DFT results

Compound & Space group & Theory & Result & experimental value \\
\hline
Ti3W2B4 & Immm, No. 71 & r2SCAN meta-GGA & density 9.30 g/cm³; energy above competing phases -2 meV/atom; cohesive energy 6.87 eV/atom; states at Fermi level 0.30 per eV per atom & - \\
Ni3Al & I4/mmm & r2SCAN meta-GGA & density 7.65 g/cm³; energy above competing phases 52 meV/atom; cohesive energy 4.76 eV/atom; states at Fermi level 1.25 per eV per atom & Ni3Al (L1_2, Pm-3m): cohesive energy = 4.62 eV per atom; Ni3Al (Pm-3m): density = 7.25 g/cm³ \\
Ti5WOsB6 & C2/m, No. 12 & r2SCAN meta-GGA & density 8.17 g/cm³; energy above competing phases 31 meV/atom; cohesive energy 6.79 eV/atom; states at Fermi level 0.32 per eV per atom & - \\
Hf2Ti3ZnB8 & R-3m & r2SCAN meta-GGA & density 7.55 g/cm³; energy above competing phases 36 meV/atom; cohesive energy 6.50 eV/atom; states at Fermi level 0.14 per eV per atom & - \\
TaReOsAl & F-43m, No. 216 & r2SCAN meta-GGA & density 16.12 g/cm³; energy above competing phases 105 meV/atom; cohesive energy 7.25 eV/atom; states at Fermi level 0.57 per eV per atom & - \\
Sr2Al2SiO7 & P-421m & r2SCAN meta-GGA & density 3.81 g/cm³; energy above competing phases 31 meV/atom; cohesive energy 6.24 eV/atom & - \\
Tl3Ga5O12 & Cm & r²SCAN+rVV10 & density 7.60 g/cm³; energy above competing phases 56 meV/atom; cohesive energy 4.42 eV/atom & - \\
Hf2FeCoSb2 & P-4m2 & r2SCAN meta-GGA & density 10.58 g/cm³; energy above competing phases 46 meV/atom; cohesive energy 5.04 eV/atom; states at Fermi level 0.32 per eV per atom & - \\
YPa2C3 & I4/mmm & r2SCAN meta-GGA & density 9.84 g/cm³; energy above competing phases 36 meV/atom; cohesive energy 7.16 eV/atom; states at Fermi level 0.62 per eV per atom & - \\
Zr3BeB5 & Amm2, No. 38 & r2SCAN meta-GGA & density 5.79 g/cm³; energy above competing phases 14 meV/atom; cohesive energy 6.69 eV/atom; states at Fermi level 0.19 per eV per atom & - \\
Ca2BiScO6 & P2_1/c, No. 14 & r2SCAN meta-GGA & density 5.56 g/cm³; energy above competing phases -25 meV/atom; cohesive energy 5.44 eV/atom & - \\
Ge2Si2O7 & C2/c & r2SCAN meta-GGA & density 4.05 g/cm³; energy above competing phases 109 meV/atom; cohesive energy 5.64 eV/atom & - \\